CsTlIn<sub>2</sub>Cl<sub>4</sub> [P2/m, No. 10] by r2SCAN => average nearest-neighbor distance at the 6-coordinate Cs site 3.381 Å
Cs<sub>2</sub>GaScO<sub>4</sub> [P2/m, No. 10] by r2SCAN => average nearest-neighbor distance at the 6-coordinate Cs site 2.982 Å
Cs<sub>2</sub>LaBiS<sub>4</sub> [P2/m, No. 10] by r2SCAN => average nearest-neighbor distance at the 6-coordinate Cs site 3.518 Å